Ge3N4 (#176), β-Si3N4 type, [2-1-10] tension, other stress components relaxed; DFT-r2SCAN; distance between the Ge-N neighbours that the load stretches most (at 12.5% tensile strain) 1.957 Å; distance between the Ge-N neighbours that the load stretches most (at 15% tensile strain) 1.994 Å; distance between the Ge-N neighbours that the load stretches most (at 17.5% tensile strain) 2.043 Å; distance between the Ge-N neighbours that the load stretches most (at 18.8% tensile strain) 2.069 Å; distance between the Ge-N neighbours that the load stretches most (at 19.4% tensile strain) 2.079 Å